Computed values

compound & symmetry & method & remark & K/μ & longitudinal sound velocity [km s⁻¹] & shear wave velocity [km s⁻¹] & Debye sound velocity v$_D$ [km s⁻¹] & Debye temperature [K] & glass limit of κ$_{lat}$ [W/(m K)] \\
\hline
Na2Mn(SO4)2·4H2O & P21/c & r²SCAN+U & - & 1.82 & 5.14 & 2.89 & 3.22 & 444 & 1.3 \\
SrPdSn & Pnma, No. 62 & DFT (r2SCAN) & metallic, and in good metals electrons carry most of the heat & 2.61 & 3.70 & 1.86 & 2.09 & 213 & 0.49 \\